Simulation summary

DFT-r2SCAN gives ScN in P4₂/mnm, #136 a highest zone-centre vibration of the computed cell of 668.9 cm⁻¹.
DFT-HSE06 predicts that AuRhSc₂ in P4/mmm, #123 (remark: without LO-TO splitting) has a top optical phonon of 284 cm⁻¹.
DFT-HSE06 predicts that MnHf₃O in Pm3̄m, #221 (remark: without LO-TO splitting) has a top optical phonon of 504 cm⁻¹.
optB86b-vdW predicts that Y2Co4AlGa3 in Amm2 (remark: doubtful: it includes the strain energy of another functional's geometry) has an energy of formation of -0.4 eV per atom.